DFT results

We ran B2GP-PLYP-D3(BJ)//ωB97X-D3(BJ) on the gas-phase EI fragmentation RuFCl + e⁻ → [RuCl]⁺ + F + 2e⁻ (remark: not checked against measurements) and found that its thermodynamic threshold energy at 0 K is 13.01 eV. We ran r2SCAN+rVV10 on an isolated slab with 8 metal-atom layers built from bulk ferroelectric Pca21 Hf₀.₅Zr₀.₅O₂ in the (101) orientation (polar c axis, alternating Hf and Zr planes, 1×2 supercell, 3 F⁻ adsorbed on the positive surface and 3 O replaced by F on the negative surface per 74 Å² cell) (remark: not checked against measurements) and found that its bulk-normalized polar displacement at the slab center (component along the bulk polarization) is 147 %, its magnitude of the in-plane relative cation–anion displacement in the middle of the slab is 0.288 Å and its cation off-centring towards the positive face, measured relative to the anions at the film centre is 0.312 Å. When an unsupported (-201) thin film of β-phase (C2/m) Ga₂O₃ with a thickness of 6 cation layers (12.2 × 3.0 × 5.8 Å cell setting, 2×1 lateral supercell, uptake of 2 NH₃ per 45 Å² of each surface) is calculated with r2SCAN+rVV10 (remark: the same calculation in HSE06 missed its lab check; sensitive to the arrangement of H; the k-mesh can miss a band edge), the mean bulk-based ionization potential (IP) of the top and bottom surfaces is 4.62 eV. When thiophene adsorbed on bare θ-TaN(0001), ending in Ta (molecularly adsorbed at 1.12 per nm²) is calculated with r2SCAN+rVV10 (remark: the surface is metastable, as it has a lower form; at best metastable, as a reacted form is lower in r2SCAN+rVV10), the shortest S_ads–Ta_surf bond distance is 2.48 Å, the shortest C_ads–Ta_surf bond distance is 2.14 Å, the largest-magnitude change in C-C bond length on adsorption (signed) is 0.155 Å, the largest change in sulfur-carbon bond length on adsorption is 0.137 Å and the largest change in carbon-hydrogen bond length on adsorption is 0.013 Å. We ran r2SCAN meta-GGA on an interstitial O2 molecule in amorphous In-Ga-Zn oxide (In:Ga:Zn = 5:1:6) (at a site beside a void where it rests at charge 0 as a triplet O2 molecule, with O bonded to no metal, and O bonded to In at 2.60 Å, Fermi level at the conduction band minimum, against O2 gas) (remark: a learned potential made the glass; not checked against measurements, and a related check on crystals missed; without dispersion; one site in one model) and found that its E_form, charge state 0 is 0.82 eV and its E_form, charge state -1 is 0.40 eV. When the band of the bend of OH bonded to two Al (the 3rd highest in wavenumber of 3 such; 2 modes per cell) at the reacting site before the step O-H* + MoF6 → O-MoF5* + HF on hydroxylated α-Al₂O₃(0001) with a bridging OH density of 15.3 nm⁻² (lateral cell size 1.4 nm²) is calculated with rev-vdW-DF2 (remark: such values missed their lab check in r2SCAN+rVV10; less sure, as it couples to atoms that were held), the harmonic freq. (intensity-weighted avg.) is 749 cm^-1. When cyclo[C(CH)CHCHCHCH](ads) on Ir(211) is calculated with RPBE//rev-vdW-DF2 (remark: the same calculation in rev-vdW-DF2 missed its lab check), the formation energy (reference species: CH₄(g), H₂(g)) is 6.91 eV. We ran r2SCAN molecular dynamics on one impact of a neutral 6.8 eV Xe atom on Pt(111) without adsorbates (incidence angle 30° from the surface normal, impact parameters 1.24 and 1.32 Å to two top-layer Pt atoms, slab at 0 K) (remark: one trajectory, not a mean) and found that its kinetic energy of all atoms neither sputtered nor reflected at the end of the run (403 fs) is 1.37 eV, its end-of-run PE gain (after 403 fs) is 1.42 eV and its energy lost to the surrounding solid (modeled as damping) by the end of the simulation at 403 fs is 0.65 eV.